Simulation summary

## C₃La₂N₆ (R3̄c)
r²SCAN shifted to the HSE06 gap results
refractive index at 589 nm (E ⊥ c): 1.71
nc(589 nm): 2.26

## CuNi₂Zn₅ (I4/mmm)
r²SCAN results
volume per atom: 12 Å3/atom

## Na3Ce2MgS6 (C2/m)
r²SCAN results
shortest Mg–S bond length: 2.70 angstrom
shortest Ce–S bond length: 2.77 angstrom
shortest Na–S bond length: 2.90 angstrom

## Al₃Cu₂Hf₂NiY (Amm2)
r²SCAN results
average net Bader charge per Y atom: 1.59 e
average net Bader charge per Hf atom: 1.44 e
average net Bader charge per Ni atom: -2.88 e
average net Bader charge per Cu atom: -2.07 e
average net Bader charge per Al atom: 0.85 e